| crystal | symmetry | case | functional | remark | result |
|---|---|---|---|---|---|
| ZB gallium(III) arsenide | - | Mg-for-Ga substitution (Mg_Ga), defect charge -1, concentration 1e20 cm⁻³, carrier-phonon scattering not included | r2SCAN + T-matrix and Boltzmann transport | this method missed its lab check on dopants that give free carriers; the defect's scattering is probably a little low | average phonon-defect scattering rate at 0.5 THz 0.023 ns⁻¹; average phonon-defect scattering rate at 1 THz 0.44 ns⁻¹; average phonon-defect scattering rate at 1.5 THz 3.8 ns⁻¹; average phonon-defect scattering rate at 2 THz 23 ns⁻¹; average phonon-defect scattering rate at 3 THz 19 ns⁻¹; average phonon-defect scattering rate at 4 THz 5.7 ns⁻¹ |
| bare Ru(0001) surface | - | reaction TiCl3* → TiCl2* + Cl* (further dissociation; following TiCl4 → TiCl3* + Cl*; the grafted Ti is bonded to three Ru of the surface), lateral cell area of 1.01 nm² | r2SCAN+rVV10 | the saddle covers only a later part of the step | zero point energy correction to the activation barrier from the path's start -0.01 eV |
| iridium | Fm-3m | freestanding (100) thin film (t = 0.77 nm), slab of 4 atomic layers, ordered F adlayer (6.7 atoms/nm²) on the top surface | r2SCAN meta-GGA | - | perpendicular offset Δz of F above the highest-lying atom of the film 1.54 Å; closest contact distance from adsorbed fluorine to any iridium atom 2.11 Å |
| the gas-phase dissociative electron attachment e⁻ + S(O)H2 → S(O)H⁻ + H | - | - | B2GP-PLYP-D3(BJ)//ωB97X-D3(BJ) | not checked against measurements | thermodynamic energy threshold E_thr at 0 K 1.12 eV |
| indium gallium zinc oxide | P2/m | defect pair of the Zn vacancy and the O vacancy (V_Zn–V_O), cation-ordered structure, O site coordinated by 2 Ga + 2 Zn, average distance 1.99 Å, total magnetic moment 0 μB for q = +2 and 1 μB for q = +1, metastable configuration for q = +1 | HSE06 hybrid DFT | one charge is never the lowest (negative U) | mass-weighted structural difference ΔQ = (Σ mi ΔR_i²)^½ between charge states +2 and +1 4.13 amu^½ Å; largest atom displacement on changing charge state, +2/+1 0.32 Å |
| Si(001)-(2×1)-Cl surface | - | neutral N atom on Si's site, lateral cell area of 2.36 nm² | r2SCAN+rVV10 | this method missed its lab check; includes a rearrangement of the surface | ΔE(9→3) between dimer rows, negative when favorable 0.21 eV; third-layer segregation energy under a dimer row, referenced to the ninth layer, negative if favourable -0.48 eV; segregation energy from layer 9 to layer 4 (between dimer rows), negative if favorable 0.16 eV; ΔE(9→4) under a dimer row, negative when favorable -0.30 eV; layer-9-to-layer-6 segregation energy, negative values favour segregation 0.01 eV |
| surface reaction SiHF2_ads → SiF2_ads + H_ads on single-crystal Mo(110) | - | - | harmonic transition-state theory on optB88-vdW//rev-vdW-DF2 | the same calculation in rev-vdW-DF2 missed its lab check on barriers | log10(k1/s⁻¹), forward step, T = 200 °C 12.7; log10(k1/s⁻¹), forward step, T = 300 °C 12.8; log10(k1/s⁻¹), forward step, T = 400 °C 12.9; base-10 logarithm of the per-site reverse rate constant in s⁻¹ at 300 °C and unit coverages 11.5 |
| Σ77 (8-23)[11-2] symmetric tilt grain boundary in fcc Cu | - | - | r2SCAN meta-GGA | this method missed its lab check | grain boundary energy 0.806 J m⁻²; ΔV/A 0.17 Å |
| silanol-terminated SiO2 (α-cristobalite, (101) face) with 4.9 single ≡Si–OH sites per nm² | - | Zr atom (in C16H42N4Zr; bonded to 4 N, and to O of the surface) of reacted Zr(NEt2)4 (turned into C16H42N4Zr (with H2 from the slab, on O)), areal coverage of 0.61 per square nanometer | r2SCAN ΔSCF on r2SCAN+rVV10 geometries | its lab check passed, but had no case like this; its calibration, in a metal, may not carry over; other products may be lower; less sure for a transition metal in a compound | zirconium 3d5/2 ionisation energy referred to the adsorbate-free surface's vacuum level after calibration against a single measured line 186.95 eV |
| non-crystalline Ga2O3 | - | Ga atom (bonded to 4 O at 1.86 to 1.90 Å) (the higher in coupling of 2 such), non-defective cell, melt-quench realization 3 | r2SCAN meta-GGA | such values missed their lab check; a learned potential made the glass | ⁷¹Ga quadrupolar coupling constant C_Q 18.9 MHz; quadrupolar asymmetry 0.83 |
| amorphous In-Ga-Zn oxide (In:Ga:Zn = 1:3:6) | - | Ga atom (bonded to 4 O; to 5 O without the defect; 3.73 Å from the defect) at an O vacancy holding one H (charge +1; as H on metal; the missing O was bonded to 2 In, 1 Ga and 1 Zn; nearest metals In at 1.8 Å, Zn at 2.2 Å, Ga at 2.2 Å, In at 2.5 Å and Zn at 3.4 Å) | r2SCAN meta-GGA | not checked against measurements; a learned potential made the glass; includes a lasting rearrangement of the glass; without the cell's charged background, about 0.2 eV higher per unit of positive charge; with the core hole its sign may differ | ΔEB(Ga 1s, initial state) with respect to the pristine-film Ga average 0.01 eV; initial-state chemical shift of the Ga 1s XPS binding energy from the same atom's defect-free value 0.26 eV |
| an SnS-type monolayer of GeS | - | at +4% biaxial strain, relaxed from a polar start | r2SCAN meta-GGA | not checked against measurements | Ev vs. top-surface vacuum level -5.417 eV; CBM vs. vacuum (top surface) -3.173 eV |
| polar orthorhombic (Pca21) Hf0.5Zr0.5O2 with La on 6.25% of the cation sites, Ti on 3.12% of the cation sites and compensating vacancies on 1.56% of the O sites | - | stress-free, one quasi-random Zr15Hf14La2TiO63 cell | HSE06 hybrid DFT | not checked against measurements | theoretical band-gap energy (counting any defect levels) 4.78 eV |
| diamond-cubic germanium | Fd-3m | substitutional Bi (Bi_Ge), q = +1, without phonon-carrier scattering | PBEsol (partly with r2SCAN force constants) + T-matrix and Boltzmann transport | the same calculation in r2SCAN missed its lab check on dopants that give free carriers; the host's gap nearly or wholly closes in this functional | concentration of defects at which the phonon thermal conductivity at 300 K falls by 10% 9.3e+18 cm⁻³; concentration of defects at which the phonon thermal conductivity at 300 K falls by 50% 2.1e+20 cm⁻³ |
| a-HfO2 with a surface OH coverage of 6.7 per nm² | - | reaction Mo(C6H6)2 → Mo(C6H6)* + C6H6, slab cell with a surface area of 1.19 nm² | optB88-vdW//r2SCAN+rVV10 | not checked against measurements; a structure isn't fully relaxed; one patch of a glass that a learned potential made | E(adsorbed products) − E(separated reactants) 0.07 eV; overall reaction energy, separated reactants to separated products 0.68 eV |
| β-trisilicon tetranitride | - | defect pair of a C-for-Si substitution and a C-for-N substitution (C_Si–C_N), charge 0, spin 1/2, on the N site with 3 Si at a mean 1.73 Å, about Cs symmetry, nucleus: C with 1 C at 1.55 Å and 2 Si at 1.86 Å, part of the defect and with the most spin | DD-PBE0 on HSE06 geometries | - | A_iso(¹³C) 85.8 MHz; dipolar part of the ¹³C hyperfine interaction, (A∥ − A_iso)/2 70.4 MHz; Voronoi atomic spin population ρ 0.752 electrons |